Simulation summary

- ZnInSbTe in R3m, (01-15) surface: r²SCAN+rVV10 (remark: may be polar) surface energy 0.62 J/m2
- ScNb2O6 in P42/mnm, (100) surface: r²SCAN surface energy 0.85 J/m2
- NaCd in Fd-3m, (110) surface: r²SCAN surface energy 0.43 J/m2
- orthorhombic ZnSiN2 in Pna21, (210) surface: r²SCAN+rVV10 surface energy 2.48 J/m2
- Y5Sn4 in Cmce, (0 1 0) surface plane: r²SCAN surface energy 1.11 J/m2
- strontianite (SrCO3) in Pnma, (201) surface: r²SCAN+rVV10 surface energy 0.73 J/m2
- Sr2FeTaO6 in P21/c, (0 0 1) surface plane: r²SCAN surface energy 1.26 J/m2
- TbNi3Cu2 in P6/mmm, (21-30) surface plane, spin polarisation off: r²SCAN surface energy 1.98 J/m2
- BaPd2PbAs in I4/mmm, (1 1 6) surface plane: r²SCAN surface energy 0.67 J/m2
- InSbO4 in P2/c, (0 1 0) surface plane: r²SCAN surface energy 1.17 J/m2
- RhBiSb in P21/c, (0 0 1) surface plane: r²SCAN surface energy 0.86 J/m2
- CsCuSe4 in P212121, (0 1 2) surface plane: r²SCAN (remark: may be polar) surface energy 0.21 J/m2